DFT results

| compound | symmetry | case | method | remark | result |
|---|---|---|---|---|---|
| cubic zinc sulfide | - | Co incorporated on the Zn sublattice, total magnetization (μB): 3 for q = 0, 2 for q = -1 | HISS | such values missed their lab check | relaxation energy (charge 0, from the geometry of charge -1) 0.28 eV; Huang Rhys factor (charge 0, from the geometry of charge -1) 11; effective phonon energy (charge 0, along the 0/-1 configuration coordinate) 21 meV; relaxation energy (charge -1, from the geometry of charge 0) 0.27 eV; Huang Rhys factor (charge -1, from the geometry of charge 0) 11; effective phonon energy (charge -1, along the 0/-1 configuration coordinate) 21 meV |
| HZO (HfZrO<sub>4</sub>) | No. 7 | N incorporated on the O sublattice, O site, CN = 2 Hf + 1 Zr, ⟨d⟩ = 2.11 Å, M = 0 μB (q = +1) and 1 μB (q = 0) | hybrid DFT (HSE06) | a lower electronic state was found; one charge is never the lowest (negative U); such values missed their lab check | relaxation energy (charge +1, from the geometry of charge 0) 2.20 eV |
| 4H-SiC | P63mc | N on C's site next to a vacancy of C, on the hexagonal site of C and the quasi-cubic site of C, net spin 0 μB at charge +3 and 1 μB at charge +2, in a metastable form at charge +2 | DFT (r2SCAN) | the pair isn't bound at some charges; such values missed their lab check | relaxation energy (charge +3, from the geometry of charge +2) 0.57 eV; Huang Rhys factor (charge +3, from the geometry of charge +2) 13; effective phonon energy (charge +3, along the +3/+2 configuration coordinate) 40 meV; relaxation energy (charge +2, from the geometry of charge +3) 0.53 eV; Huang Rhys factor (charge +2, from the geometry of charge +3) 12; effective phonon energy (charge +2, along the +3/+2 configuration coordinate) 39 meV |
| monoclinic HfO2 | P21/c | Al on Hf's site next to Al on Hf's site, net spin 2 μB at charge +2 and 1 μB at charge +1 | HISS | the same atoms are lower as another defect; from an extrapolated curve; such values missed their lab check | relaxation energy (charge +2, from the geometry of charge +1) 1.65 eV; Huang Rhys factor (charge +2, from the geometry of charge +1) 45 |